Sb1 Se3 Si1 in R-3 was studied in r2SCAN+rVV10, where its stiffness matrix element C11 equals 81.4 GPa, its stiffness matrix element C12 equals 31.9 GPa, its stiffness matrix element C13 equals 11.9 GPa, its stiffness matrix element C33 equals 29.5 GPa, its stiffness matrix element C44 equals 9.0 GPa and its stiffness matrix element C14 equals -0.1 GPa.